DFT results

Nb2VC2 in R-3m / r²SCAN / Allen-Dynes logarithmic average frequency ω_ln calculated with the r2SCAN functional: 31.6 meV / r2SCAN London penetration depth λ_L in the clean limit: 48 nm / clean-limit coherence length (r2SCAN): 1218 nm / λ_ep⟨(ħω)²⟩ with the r²SCAN functional: 715 meV²
Y2ScGe2 in P4/mbm / r²SCAN / Allen-Dynes logarithmic average frequency ω_ln calculated with the r2SCAN functional: 15.3 meV / r2SCAN London penetration depth λ_L in the clean limit: 87 nm / clean-limit coherence length (r2SCAN): 97 nm / superconducting gap variation over the Fermi surface (r2SCAN): 118 % / λ_ep⟨(ħω)²⟩ with the r²SCAN functional: 185 meV²
ZrRhCu in Pnma / r²SCAN / Allen-Dynes logarithmic average frequency ω_ln calculated with the r2SCAN functional: 11.9 meV / r2SCAN London penetration depth λ_L in the clean limit: 58 nm / clean-limit coherence length (r2SCAN): 911 nm / λ_ep⟨(ħω)²⟩ with the r²SCAN functional: 101 meV² / clean-limit depairing current density: 3.2 MA/cm²
LaPt2B2C in I4/mmm / r²SCAN / Allen-Dynes logarithmic average frequency ω_ln calculated with the r2SCAN functional: 21.4 meV / r2SCAN London penetration depth λ_L in the clean limit: 55 nm / clean-limit coherence length (r2SCAN): 44 nm / superconducting gap variation over the Fermi surface (r2SCAN): 96 % / λ_ep⟨(ħω)²⟩ with the r²SCAN functional: 1126 meV²
HfCuSiAs in P4/nmm / r²SCAN / Allen-Dynes logarithmic average frequency ω_ln calculated with the r2SCAN functional: 22.9 meV / λ_ep⟨(ħω)²⟩ with the r²SCAN functional: 153 meV²